{"formula": "Bi5Si3", "sg": "Pm-3m, cubic", "xc": "DFT (PBEsol)", "remark": "doubtful: the cell and its end members may not have kept one structure", "ΔE_mix vs. Pm-3m Si and Pm-3m Bi [meV per atom]": 264.6}